{"compound": "the reaction TiBr3* → TiBr2* + Br* on Al-terminated Al3Ti(110)", "method": "harmonic transition-state theory on rev-vdW-DF2", "remark": "this method missed its lab check on barriers; no saddle was found on the path", "log10 of the reverse rate coefficient in s⁻¹ per surface site at 300 °C, for unit coverages of the reacting species": 12.5}
{"compound": "gas-phase electron-impact dissociative ionization AsHF₂ + e⁻ → F⁺ + AsHF + 2e⁻", "method": "ωB97M-V//ωB97X-D3(BJ)", "remark": "not checked against measurements", "thermochemical threshold at 0 K [eV]": 22.04}
{"compound": "second transition state in the aqueous oxidation of the Si-Si bond of SiH-Si across the dimer of a nine-atom cage cut from Si(100) and capped with H (a cluster model of silicon) by H2O2", "system": "3 further explicit waters, etchant at 1 mol/L, multistep oxidation; at this point: Si-O forms, Si-Si breaks and O-O breaks", "method": "ωB97M-V/SMD//B3LYP-D4", "Wiberg bond order (WBO) of the silicon–silicon bond to the leaving group": 0.80, "net atomic charge of the silicon centre from intrinsic atomic orbitals [e]": 0.02, "net atomic charge of the leaving Si from IAO population analysis [e]": 0.36, "Wiberg bond index (WBI) for the incipient Si–O bond": 0.12}
{"compound": "H-transfer step from adsorbed CH₃CH₂OH to the Mo(110) surface, CH₃CH₂OH* → CH₃CHOH* + H*", "method": "r2SCAN+rVV10//rev-vdW-DF2", "remark": "not checked against measurements", "ΔE_r (each adsorbed species calculated separately) [eV]": -0.54}
{"compound": "β-Si3N4", "space_group": "P63/m", "system": "vacancy of Si next to interstitial O, charge -3, spin 1/2, about Cs symmetry, nucleus: Si with 4 N at 1.62 to 1.79 Å, 4.82 Å from the atom with the most spin", "method": "PBEsol on HSE06 geometries", "local spin population from Voronoi analysis [electrons]": 0.003}
{"compound": "W lattice-matched in-plane to an V(110) substrate", "method": "GGA-PBEsol", "remark": "the same calculation in r2SCAN+rVV10 missed its lab check on wetting", "wetting energy per atom for monolayer 1 (relative to unstrained bulk metal, negative if wetting is favorable) [eV]": 0.20, "formation energy per atom of monolayer 2 relative to the unstrained bulk metal [eV]": 0.35, "formation energy per atom of monolayer 3 relative to the unstrained bulk metal [eV]": 0.29, "formation energy of the first monolayer per unit area, from the bulk metal and the bare substrate [J/m2]": 0.52, "cohesive energy per atom of the first monolayer on the substrate, including film–substrate bonding, vs. free atoms (positive = bound) [eV]": 8.94, "energy per film atom to move the first monolayer from on top of the substrate to just below its top layer [eV]": -0.06}
{"compound": "Si(100)-(2×1), with one F on each dimer atom", "system": "etch step (*Si)2(*SiF)Si• + CH3F(g) → (*Si)2(*SiF)SiF + CH3(g) (the dangling bond taking F from CH3F), 1.18 nm² cell", "method": "RPBE//r2SCAN+rVV10", "remark": "not checked against measurements", "binding energy of the reactant on the surface before reaction (negative if bound) [eV]": 0.06, "overall reaction energy, separated reactants to separated products [eV]": -0.65, "E(adsorbed products) − E(separated reactants) [eV]": -0.38, "ΔE_des of the gaseous product [eV]": -0.27}
{"compound": "amorphous SiO₂ with 4.1 OH/nm²", "system": "band of the C-C stretch of CH bonded to two C and Hf (the higher in wavenumber of 2 such; 2 modes per cell) at the reacting site after the step O-H* + O-Hf(C5H5)(NMe2)2* → (O)2Hf(C5H5)(NMe2)* + HNMe2 (earlier: HfCp(NMe2)3 binds at O-H and loses NMe2 as HNMe2), 1.5 nm² cell", "method": "GGA-PBEsol", "remark": "such values missed their lab check in r2SCAN+rVV10; one small patch, and a learned potential made the glass; the product may have lower forms", "intensity-weighted mean harmonic frequency [cm^-1]": 1373}
{"compound": "gaseous GeCl3(NiPr2)⁺", "system": "doublet, cation of: trichloro(diisopropylamino)germane", "method": "ωB97X-D3(BJ)", "Ge–Cl distance (center to ligand) [Å]": 2.092, "r(Ge-N) [Å]": 1.928, "minimum Cl-Ge-Cl angle [degrees]": 112, "max. bond angle Cl-Ge-Cl [degrees]": 114, "smallest angle between Ge–Cl and Ge–N bonds at the same Ge atom [degrees]": 102, "maximum Cl–Ge–N valence angle [degrees]": 114}
{"compound": "pseudomorphic Ag on Pt(111)", "method": "rev-vdW-DF2", "remark": "the same calculation in r2SCAN+rVV10 missed its lab check on wetting", "wetting energy per atom for monolayer 1 (relative to unstrained bulk metal, negative if wetting is favorable) [eV]": -0.31, "formation energy per atom of monolayer 2 relative to the unstrained bulk metal [eV]": -0.03, "formation energy per atom of monolayer 3 relative to the unstrained bulk metal [eV]": 0.04, "formation energy of the first monolayer per unit area, from the bulk metal and the bare substrate [J/m2]": -0.74, "cohesive energy per atom of the first monolayer on the substrate, including film–substrate bonding, vs. free atoms (positive = bound) [eV]": 3.08, "energy per film atom to move the first monolayer from on top of the substrate to just below its top layer [eV]": 0.12}
{"compound": "SiH₃OH* ⟶ SiH₂OH* + H* dissociation on the mixed Ru/Si-terminated (110) facet of RuSi (CsCl type)", "method": "r2SCAN+rVV10//rev-vdW-DF2", "remark": "not checked against measurements", "ΔE_r (each adsorbed species calculated separately) [eV]": 0.07}
{"compound": "rutile magnesium difluoride", "system": "aluminum interstitial defect (Alᵢ), with the pure elements as reservoirs", "method": "r2SCAN with HSE06 band edges", "remark": "a lower state may be missing; an unsure finite-size correction; not checked against measurements", "formation energy with the Fermi level at midgap [eV]": -0.13, "equilibrium charge state for a mid-gap Fermi level [e]": 3}
{"compound": "nickel monoaluminide (NiAl)", "space_group": "No. 221", "system": "free-standing wire, 0.65 nm across and running along [111],, 14 atoms per repeat, as Al7Ni7", "method": "RPBE on rescaled r2SCAN geometries", "remark": "not checked against measurements", "energy ΔE above the bulk crystalline phase (T = 0 K) [eV/atom]": 0.833, "surface excess energy based on nominal area at 0 K [J/m2]": 1.78}
{"compound": "tantalum monocarbide (TaC)", "space_group": "No. 225", "system": "zinc-for-tantalum substitution (ZnTa), rich limits set by the pure elements or spontaneous vacancies, ignoring other compounds", "method": "optB86b-vdW on r2SCAN geometries", "remark": "not checked against measurements", "solution energy of Zn under Ta-rich conditions, relative to bulk Zn [eV]": 2.86, "solution energy of Zn under C-rich conditions, relative to bulk Zn [eV]": 2.26}
{"compound": "Sc-substituted AlN in the layered hexagonal phase, kept flat, with Sc at 8.33% cation-site occupancy", "system": "clamped to the wurtzite phase's (0001) plane at +3% biaxial strain, one quasi-random Al44Sc4N48 cell", "method": "r²SCAN", "remark": "not checked against measurements", "total energy difference with respect to the wurtzite-phase film [meV per formula unit]": 177.8}
{"compound": "the reaction CH3C(CH3)C(CH3)CH3* → CH3C(CH2)C(CH3)CH3* + H* on Ru(0001)", "method": "harmonic transition-state theory on optB88-vdW//rev-vdW-DF2", "remark": "the same calculation in rev-vdW-DF2 missed its lab check on barriers", "log10 of the forward rate constant in s⁻¹ at 200 °C": 9.9, "log10 of the forward rate constant in s⁻¹ at 300 °C": 10.3, "log10 of the forward rate constant in s⁻¹ at 400 °C": 10.6, "log10 of the reverse rate coefficient in s⁻¹ per surface site at 300 °C, for unit coverages of the reacting species": 5.4, "base-10 logarithm of the reactive sticking coefficient at 300 °C": 0.0}